DFT results

With r2SCAN + SOC, we obtain for hole transport in AgKSe [#129] (remark: The undoped crystal's own electrons and holes change the coefficient by 10 μV/K or more up to 10¹⁸ per cm³ at 900 K, and the second set's often at heavier doping and lower temperature too. Those values hang on the gap, and on giving electrons and holes the same relaxation time. r2SCAN usually makes a gap too narrow. HSE06 gives these bands a gap of 1.34 eV) a maximum S²σ/τ at 300 K for abs(S) ≥ 100 μV/K of 8.5 ×10¹⁰ W/(m K² s).

With r2SCAN, we obtain for Al2As3Ga [#9] a powder d_eff of 36.8 pm/V, a max. d_SHG (all polarizations parallel) of 51.8 pm/V and a nonlinear optical Miller delta δM of 0.068 pm/V.

Calculations on AsAuO4 [#15] (calculated at 300 K) with r2SCAN yield a phononic part of the thermal conductivity for heat flow along the crystallographic a axis of 12 W/mK, a lattice contribution to the b-axis thermal conductivity of 4.0 W/mK and a κL along c of 10 W/mK.

Calculations on lithium sodalite (Al3ClLi4O12Si3) with r2SCAN yield a position of the strongest Raman peak of 546 cm-1, a percentage share of the strongest Raman line in the spectrum's area of 62, a Raman efficiency dS/dΩ of the most intense line of 29 ×10⁻⁹ per cm per sr, a Raman scattering efficiency integrated over the whole spectrum of 47 ×10⁻⁹ per cm per sr and an average ion-clamped dielectric constant of 2.36.

With r2SCAN, we obtain for BiGeF7 [P21] (at 300 K) a third- to second-order force ratio F3/F2 in percent at classical thermal displacements of 17, a percent of heat-carrying phonon scattering due to four-phonon processes of 21 and a 100 × κC/(κP + κC) of 29.

With r2SCAN+rVV10, we obtain for AsSc3Te3 [#176] (calculated at 600 K) a median phonon group velocity (heat-carrying modes, κ_max direction) of 1.5 km s⁻¹ and a median phonon scattering time for heat-carrying modes in the direction of best heat conduction of 5.7 ps.

With r2SCAN, we obtain for Ca2CuP3Zn2 [#194] a relative change in cell parameter a (%) for a relative volume change of 1% of 0.28 and a percentage change in lattice constant c for a volume change of 1% of 0.45.

Calculations on holes in KAuSe [Cmcm] with HSE06 + SOC yield a peak thermoelectric power factor per relaxation time at 300 K of 7.9 ×10¹⁰ W/(m K² s), a peak thermoelectric power factor per relaxation time at 600 K of 20 ×10¹⁰ W/(m K² s) and a peak thermoelectric power factor per relaxation time at 900 K of 31 ×10¹⁰ W/(m K² s).

Calculations on F6NaRb2Ti [#71] with r2SCAN+U yield a computed direct band gap of 1.97 eV.

With r2SCAN+rVV10, we obtain for PtTe [#166] (calculated at 600 K) a median group velocity of heat-carrying phonons along the direction of lowest thermal conductivity of 0.85 km s⁻¹ and a τ_median of heat carriers along the axis of smallest κ of 44 ps.

With r2SCAN, we obtain for Cu2CdGeSe3S [Cm] a CBM shift per unit temperature at 300 K excluding lattice expansion of -0.06 meV/K, a fixed-lattice zero-point renormalisation of the conduction band edge of -15 meV and an electron–phonon renormalisation of the conduction band minimum at 300 K with fixed lattice parameters of -27 meV.

Calculations on SbScSe3 [#160] (calculated at 300 K) with r2SCAN+rVV10 yield a frequency ω at which the normalized cumulative κL reaches 50% of 38 cm-1 and a frequency ω at which the normalized cumulative κL reaches 90% of 96 cm-1.

Calculations on rock-salt CTh [#225] with PBEsol + SOC yield a relative increase in electrical resistivity with temperature at 300 K of 0.41 % per K, a ρ(77 K) of 5.5 μΩ·cm, a ρ_wire (8 nm, 300 K, best of three axes) of 79 μΩ·cm, a current-weighted carrier mean free path ℓ (300 K) of 2.3 nm, a Drude relaxation time at 300 K of 5.1 fs and a carrier thermal conductivity at 300 K according to the Wiedemann–Franz law of 11 W/mK.

Calculations on electrons as charge carriers in ordered W0.5Mo0.5S2 [#164] with r2SCAN + SOC (remark: The undoped crystal's own electrons and holes change the coefficient by 10 μV/K or more up to 10¹⁸ per cm³ at 900 K, and the second set's often at heavier doping and lower temperature too. Those values hang on the gap, and on giving electrons and holes the same relaxation time. r2SCAN usually makes a gap too narrow. HSE06 gives these bands a gap of 1.33 eV) yield a thermopower at 300 K for a doping level of 1e+18 cm⁻³ of -601 uV/K, a thermopower at 300 K for a doping level of 1e+19 cm⁻³ of -404 uV/K, a thermopower at 300 K for a doping level of 1e+20 cm⁻³ of -215 uV/K and a thermopower at 300 K for a doping level of 1e+21 cm⁻³ of -64 uV/K.

Calculations on O8Sn3Sr2 [#12] with r2SCAN yield a root mean square displacement (RMSD) of Sr along the crystallographic a axis at 298 K of 0.075 Å, a b-axis RMS displacement of Sr at 298 K of 0.079 Å, an rms thermal displacement of Sr atoms parallel to c at 298 K of 0.084 Å, a root mean square displacement (RMSD) of Sn along the crystallographic a axis at 298 K of 0.072 Å, a b-axis RMS displacement of Sn at 298 K of 0.063 Å and an rms thermal displacement of Sn atoms parallel to c at 298 K of 0.062 Å.

With r2SCAN+rVV10, we obtain for InS [#194] (calculated at 600 K) a median group velocity of heat-carrying phonons along the direction of lowest thermal conductivity of 0.97 km s⁻¹ and a τ_median of heat carriers along the axis of smallest κ of 31 ps.